crystal	symmetry	theory	remark	thermoelectric power of the undoped crystal at 300 K [uV/K]	thermoelectric power of the undoped crystal at 600 K [uV/K]	thermoelectric power of the undoped crystal at 900 K [uV/K]
TbCu4In	F-43m	r2SCAN+SOC	The undoped crystal's own electrons and holes change the coefficient by 10 μV/K or more up to 10²⁰ per cm³ at 300 K, up to 10²¹ at 600 K and up to 10²¹ at 900 K, and the second set's often at heavier doping and lower temperature too. Those values hang on the overlap, and on giving electrons and holes the same relaxation time. r2SCAN can close a real gap. In the DFT code and without spin-orbit coupling, HSE06 gives these bands no gap	11	7	3